Calculated properties

Calculations on triclinic CuWO4 [P-1] with HSE06, corrected for spin-orbit coupling yield an enthalpy of formation of -1.65 eV atom⁻¹. In the lab, CuWO4 (P-1) shows a formation enthalpy of -1105 kJ/mol, or -1.9088 eV/atom (298 K).

With revPBE, we obtain for hexagonal CsMnBr3 [No. 194] an enthalpy of formation of -1.27 eV atom⁻¹.

With LAK, we obtain for orthorhombic Cs2HgSe2 [No. 55] an enthalpy of formation of -0.99 eV atom⁻¹.

Calculations on cubic GeTe [Fm-3m] with B3LYP yield an enthalpy of formation of 0.03 eV atom⁻¹. Experimentally, GeTe (R3m) has a formation enthalpy of -33.5 kJ/mol.